Simulation summary

1. Ag3Ni3O8Te (C2/m): r2SCAN+U nearest neighbours (Te–O) 1.91 Å, nearest neighbours (Ni–O) 2.00 Å, nearest neighbours (Ag–O) 2.07 Å
2. F6HgNaRb (P312): r2SCAN nearest neighbours (Hg–F) 2.08 Å, nearest neighbours (Na–F) 2.30 Å, nearest neighbours (Rb–F) 2.81 Å
3. GdC6N9 (Cmcm): r2SCAN nearest neighbours (C–N) 1.17 Å, nearest neighbours (Gd–N) 2.44 Å
4. Rb2Cu2CrS4 (P42/mcm): r2SCAN nearest neighbours (Cr–S) 2.21 Å, nearest neighbours (Cu–S) 2.33 Å, nearest neighbours (Rb–S) 3.44 Å
5. O12PtSr4Ti3 (P4/m): r2SCAN nearest neighbours (Ti–O) 1.94 Å, nearest neighbours (Pt–O) 1.99 Å, nearest neighbours (Sr–O) 2.61 Å
6. F4NaTl (P3_121): r2SCAN nearest neighbours (Tl–F) 2.12 Å, nearest neighbours (Na–F) 2.38 Å
7. Nb2VGe2 (P4/mbm): r2SCAN nearest neighbours (Ge–Ge) 2.54 Å, nearest neighbours (Nb–Ge) 2.58 Å, nearest neighbours (V–Ge) 2.59 Å
8. HfN4Np2U (P2/m): r2SCAN nearest neighbours (Hf–N) 2.25 Å, nearest neighbours (U–N) 2.35 Å, nearest neighbours (Np–N) 2.45 Å
9. Cs3K(O2)3 (R-3c): r2SCAN nearest neighbours (O–O) 1.38 Å, nearest neighbours (K–O) 2.79 Å, nearest neighbours (Cs–O) 2.88 Å
10. Ge12Mg19Sr5 (P-62m): r2SCAN nearest neighbours (Mg–Ge) 2.55 Å, nearest neighbours (Sr–Ge) 3.37 Å
11. KO2SU (P4mm): r2SCAN nearest neighbours (U–O) 2.13 Å, nearest neighbours (U–S) 2.67 Å, nearest neighbours (K–S) 3.04 Å
12. Na2CdSi2S6 (Cc): r2SCAN nearest neighbours (Si–S) 2.07 Å, nearest neighbours (Cd–S) 2.53 Å, nearest neighbours (Na–S) 2.81 Å
13. H3LiZn (P2_1/m): r2SCAN+rVV10 nearest neighbours (Zn–H) 1.61 Å, nearest neighbours (Li–H) 1.83 Å
14. chalcopyrite GaSb0.5As0.5: r2SCAN+rVV10 nearest neighbours (Ga–As) 2.46 Å, nearest neighbours (Ga–Sb) 2.63 Å
15. CuHfZn2 (Cmcm): r2SCAN nearest neighbours (Cu–Zn) 2.45 Å, nearest neighbours (Hf–Cu) 2.69 Å
16. Sc5CO5 (C2/m): r2SCAN nearest neighbours (Sc–O) 2.11 Å, nearest neighbours (Sc–C) 2.19 Å
17. CuPdTaTi (P4mm): r2SCAN nearest neighbours (Ta–Cu) 2.65 Å, nearest neighbours (Ti–Pd) 2.66 Å
18. Cu8Pt (I4/mmm): r2SCAN nearest neighbours (Cu–Cu) 2.50 Å, nearest neighbours (Pt–Cu) 2.59 Å
19. Cu2F9PdTl3 (P-3m1): r2SCAN nearest neighbours (Cu–F) 2.03 Å, nearest neighbours (Pd–F) 2.16 Å, nearest neighbours (Tl–F) 2.92 Å
20. Br12Ni5Pd (C2/m): r2SCAN+U+rVV10 nearest neighbours (Ni–Br) 2.55 Å, nearest neighbours (Pd–Br) 2.63 Å
21. ordered Ba0.25Sr0.25Ca0.5Ag (R-3m): r2SCAN nearest neighbours (Ca–Ag) 3.23 Å, nearest neighbours (Sr–Ag) 3.24 Å, nearest neighbours (Ba–Ag) 3.37 Å
22. Al2IrRh (P4/mmm): r2SCAN nearest neighbours (Rh–Al) 2.58 Å, nearest neighbours (Ir–Al) 2.59 Å
23. AuSb2As2 (C2/m): r2SCAN+rVV10 nearest neighbours (Au–As) 2.61 Å, nearest neighbours (Sb–As) 2.70 Å
24. AlPt2SnSr (P4/nmm): r2SCAN nearest neighbours (Pt–Al) 2.55 Å, nearest neighbours (Pt–Sn) 2.67 Å, nearest neighbours (Sr–Sn) 3.40 Å
25. KO8Ru2Sr (C2/m): r2SCAN nearest neighbours (Ru–O) 1.74 Å, nearest neighbours (Sr–O) 2.51 Å, nearest neighbours (K–O) 2.75 Å
26. BaCe2S8Si2 (Cc): r2SCAN+rVV10 nearest neighbours (Si–S) 2.10 Å, nearest neighbours (Ce–S) 2.81 Å, nearest neighbours (Ba–S) 3.04 Å
27. C10H10ClNO (P2_1): r2SCAN+rVV10 nearest neighbours (H–O) 1.01 Å, nearest neighbours (C–H) 1.08 Å, nearest neighbours (C–N) 1.33 Å, nearest neighbours (C–O) 1.34 Å, nearest neighbours (C–C) 1.37 Å, nearest neighbours (H–Cl) 1.93 Å
28. GaLa2P3Pd4 (P-4m2): r2SCAN nearest neighbours (Pd–P) 2.40 Å, nearest neighbours (Pd–Ga) 2.49 Å, nearest neighbours (La–P) 3.21 Å
29. Cl8InNaPu2 (P2/m): r2SCAN+U nearest neighbours (Pu–Cl) 2.67 Å, nearest neighbours (Na–Cl) 2.78 Å, nearest neighbours (In–Cl) 3.06 Å
30. Ca2Cu(PO4)2 (P-1): r2SCAN nearest neighbours (P–O) 1.53 Å, nearest neighbours (Cu–O) 1.94 Å, nearest neighbours (Ca–O) 2.34 Å
31. K2ThS3 (C2/m): r2SCAN+rVV10 nearest neighbours (Th–S) 2.80 Å, nearest neighbours (K–S) 3.06 Å
32. Al4LaPt (Cmcm): r2SCAN nearest neighbours (Pt–Al) 2.42 Å, nearest neighbours (Al–Al) 2.67 Å, nearest neighbours (La–Al) 3.03 Å